Simulation summary

Task: estimate the r2SCAN+rVV10 result for PbTe(100) (Fm-3m) on top of PbF2(110) (Fm-3m).
Answer: interface separation energy 0.321 J/m², minimum atom–atom distance between film and substrate 2.52 Å and dipole-induced potential shift at the interface 0.530 eV